Simulation summary

Compound  Symmetry  Theory  Hole eff. mass (directional harmonic avg.) [m_e]
cubic LiNbOsSn  F-43m  SCAN  0.467
trigonal Al3As2Sb  P3m1  WC  0.218